Calculated properties

r²SCAN run on K₂Cd(N₃)₄ (I4̄, tetragonal) finished: net magnetization = 0.00 μB per atom
r²SCAN run on Sr₂MnAlAsO₃ (P4/nmm, tetragonal) finished: net magnetization = 0.00 μB per atom
r²SCAN run on TbOsGa3 (Pm-3m) (remark: 4f moments left out) finished: net magnetization = 0.00 μB per atom
r²SCAN run on Th₂Zn (I4/mcm, tetragonal) finished: net magnetization = 0.00 μB per atom